formula & symmetry & theory & volume [Å³ per atom] \\
\hline
cesium palladium bismuth phosphide Cs$_{2}$PdBiP & Ama2 & DFT (r2SCAN) & 37.3 \\
GePN$_{3}$ & Pna2$_{1}$ & r2SCAN+rVV10 & 11.8 \\